Simulation summary

Formula, Symmetry, System, Method, Remark, Result
LuRu3B2, P6/mmm, -3% equibiaxial strain in (0001), rSCAN, -, average DOS within approximately ±0.2 eV of the Fermi level 0.578 states/eV per atom
LaPdBiSb, P4/nmm, -, GGA-PBE, -, average DOS within approximately ±0.2 eV of the Fermi level 0.639 states/eV per atom
AgCuAl, Imm2, -, r²SCAN, -, average DOS within approximately ±0.2 eV of the Fermi level 0.215 states/eV per atom; mean carrier speed at the Fermi energy 11.58 10⁵ m/s
VGe2Sb, R3m, -, GGA-PBE, -, average DOS within approximately ±0.2 eV of the Fermi level 0.807 states/eV per atom; mean carrier speed at the Fermi energy 2.399 10⁵ m/s
AuTe2Cl, Cmcm, +1% uniaxial strain along [100], GGA-PBE, doubtful, average DOS within approximately ±0.2 eV of the Fermi level 0.107 states/eV per atom
Sn2Ge3Si3, Cm, -, r²SCAN, -, average DOS within approximately ±0.2 eV of the Fermi level 0.019 states/eV per atom
bcc indium, -, -, PBEsol+SOC, -, average DOS within approximately ±0.2 eV of the Fermi level 0.456 states/eV per atom; mean carrier speed at the Fermi energy 15.03 10⁵ m/s
Cd3SnS4, Pm-3m, -, MS2, -, average DOS within approximately ±0.2 eV of the Fermi level 0.144 states/eV per atom
WC-type molybdenum phosphide, -, P = 10 GPa, GGA-PBEsol, -, average DOS within approximately ±0.2 eV of the Fermi level 0.361 states/eV per atom; mean carrier speed at the Fermi energy 6.616 10⁵ m/s
Ti3PtSi4, Pm, +0.8% equibiaxial strain in (001), GGA-PBEsol, -, average DOS within approximately ±0.2 eV of the Fermi level 0.652 states/eV per atom; total energy per atom referenced to zero strain 0.991 meV atom⁻¹; average in-plane stress (σxx + σyy)/2 (tensile > 0) 1.475 GPa
Ag2In, P63/mmc, -, optB86b-vdW, -, average DOS within approximately ±0.2 eV of the Fermi level 0.245 states/eV per atom
ZnAuCu, Imma, -, DFT-LDA, -, average DOS within approximately ±0.2 eV of the Fermi level 0.327 states/eV per atom
Ni2AuInBi, P3m1, -, GGA-PBEsol, -, average DOS within approximately ±0.2 eV of the Fermi level 0.381 states/eV per atom
Ge3C, P3m1, -2.4% [11-20] uniaxial strain, PBE+D3, -, average DOS within approximately ±0.2 eV of the Fermi level 0.172 states/eV per atom
cubic Laves phase NbCr2, -, +2.4% equibiaxial strain in (001), GGA-PBEsol, -, average DOS within approximately ±0.2 eV of the Fermi level 1.047 states/eV per atom; total energy per atom referenced to zero strain 11.18 meV atom⁻¹; average in-plane stress (σxx + σyy)/2 (tensile > 0) 5.229 GPa
Pb3Ga5, C222, -, r²SCAN, -, average DOS within approximately ±0.2 eV of the Fermi level 0.416 states/eV per atom
LuS (lutetium monosulfide), P63/mmc, -, GGA-PBE, -, average DOS within approximately ±0.2 eV of the Fermi level 0.578 states/eV per atom; mean carrier speed at the Fermi energy 4.680 10⁵ m/s
C40 vanadium disilicide, P6422, -, GGA-PBE, -, average DOS within approximately ±0.2 eV of the Fermi level 0.592 states/eV per atom
ordered Sn0.625Ge0.375, Cm, "ordered, space group Cm, 38% unlike pairs", r²SCAN+D3(BJ), -, average DOS within approximately ±0.2 eV of the Fermi level 0.091 states/eV per atom
ordered Si0.5Sn0.5, Pm-3m, -, GGA-PBEsol, -, average DOS within approximately ±0.2 eV of the Fermi level 0.549 states/eV per atom; mean carrier speed at the Fermi energy 13.82 10⁵ m/s
NaFe2O3, P-3m1, -0.75% [1-100] uniaxial strain, GGA-PBE, not the ground state; doubtful, average DOS within approximately ±0.2 eV of the Fermi level 0.352 states/eV per atom; degree of spin polarisation around EF -97.10 %
In2PtBi2, C2/c, +2.4% equibiaxial strain in (001), GGA-PBEsol, doubtful, average DOS within approximately ±0.2 eV of the Fermi level 0.536 states/eV per atom
AgCu2Sn, R-3m, at 4.5 GPa, r²SCAN, -, average DOS within approximately ±0.2 eV of the Fermi level 0.212 states/eV per atom
PdRuSi, P-62m, +2% equibiaxial strain in (0001), WC, -, average DOS within approximately ±0.2 eV of the Fermi level 0.894 states/eV per atom; degree of spin polarisation around EF -8.56 %; largest on-site spin moment 0.231 μ_B